Computed values

Formula & Space group & Case & Functional & Remark & Result \\
\hline
Pt$_3$S$_4$ & Pm$\bar{3}$n & - & r2SCAN-L & doubtful: it includes the strain energy of another functional's geometry & E$_{form}$ -0.18 eV/atom \\
ordered Hf$_{0.5}$Zr$_{0.5}$N & P$\bar{6}$m2 & neutral Zr monovacancy, 48-atom supercell & r2SCAN meta-GGA & - & density of states within about 0.4 eV of the Fermi energy 0.246 states/eV per atom \\
L12 Cu$_3$Ag & - & - & LDA (VWN) & doubtful & average v$_F$ 8.447 10⁵ m/s \\
Li2Al2SeTe3 & C2 & - & HSE06 hybrid DFT & - & directionally averaged hole effective mass (harmonic mean) 0.494 m0 \\